Computed values

Within PBEsol, a nitrogen-for-oxygen substitution in IGZO (ZnInGaO4) in R3m (uncharged defect, 1 unpaired electron, oxygen position with 3 Ga and 1 Zn in the first shell, ordered lattice) is found to have a N–Ga interatomic distance (3 closest Ga neighbours) of 1.92 Å, a N–Ga stretching force constant for the 3 nearest Ga neighbors of 9.7 eV/Å², a distance between N and its nearest Zn neighbour of 2.39 Å and a N–Zn stretching force constant for the nearest Zn atom of -1.2 eV/Å².